When orthorhombic Ti3NiO (space group Cmcm) is calculated with r²SCAN, the interband ε2 (3 eV) is 16 and the interband ε2 (5 eV) is 8.7. We ran r2SCAN+rVV10 on triclinic C8H7Cl2N3S (space group P-1) and found that its gap slope with pressure is -206 meV/GPa, its calculated gap slope with log volume is 2.29 eV, its calculated least direct gap slope with log volume is 1.64 eV and its hydrostatic bulk modulus is 11.1 GPa.